DFT results

## orthorhombic MgCo<sub>2</sub>Mn<sub>2</sub>O<sub>8</sub> in Imm2
r2SCAN+U results
elastic stiffness constant C<sub>44</sub>: 92.3 GPa
elastic stiffness constant C<sub>55</sub>: 84.0 GPa
elastic stiffness constant C<sub>66</sub>: 55.6 GPa